formula  method  result
gallium incorporated on the silicon site surrounded by 1 Ti, 1 Ge and 3 Si (plane 1, site 1) in sample 1 of Si0.5Ge0.5 contacted with amorphous Ti0.50(Si,Ge)0.50  PET-MAD (a learned potential, unrelaxed)  bulk-to-site segregation energy -0.0733 eV
O2/Os(0001) (strain ε = -1%, θ_O = 3/4 ML)  r²SCAN  O2 dissociation activation energy E_a 0.72 eV; energy change on dissociative chemisorption of O2 -2.60 eV; work function prior to adsorption of O2 6.06 eV